DFT results

At the r2SCAN level, GeAsPo₃ in P2₁/m shows a bulk modulus of 26 GPa. According to r2SCAN, Li2GeSiO2N2 in Pmn21 has an effective mass of electrons of 0.44 mₑ. At the an optimally tuned hybrid (PBE-based) level, ScAl2N3 in Cmc21 shows a calculated E_g,dir − E_g,fund (OT hybrid functional) of 0.00 eV, a tuned short-range Hartree–Fock exchange fraction of 25.6 % and a WF spread Ω for the orbital used to tune the hybrid of 1.51 Å². According to r2SCAN+D4, CdI2-type germanium ditelluride has a bulk modulus of 27 GPa. According to r2SCAN, YB in R3̄m has a 300 K resistivity of 8-nm-wide square nanowires calculated with the r²SCAN functional of 46.9 uOhm cm. According to r2SCAN+U, TiTaVO₆ in P4₂nm has a net magnetization of 0.00 Bohr magnetons per atom. At the r2SCAN level, boron oxide in Ia3̄ shows a bulk modulus of 3 GPa. Experiment gives B2O3 (amorphous) a bulk modulus of 12.83 GPa (adiabatic, from measured elastic constants, Brillouin scattering). At the r2SCAN level, CsCuZnTe₂ in I4̄m2 shows a net magnetization of 0.00 Bohr magnetons per atom. At the r2SCAN level, the (103) surface of Fe3Cu3Zn2 in P4/mmm shows a surface energy per unit area of 1.77 J/m^2. According to r2SCAN+rVV10, silver tetraiodozincate in Fd3̄m has a shear elastic modulus of 9 GPa and a Young modulus of 25 GPa. At the r2SCAN+rVV10 level, NaSnCl3 in R3c shows an atomic volume of 28.3 Å3/atom. According to r2SCAN, BeScAlSnO₆ in Pna2₁ has a calculated minimum direct band gap of 4.30 eV.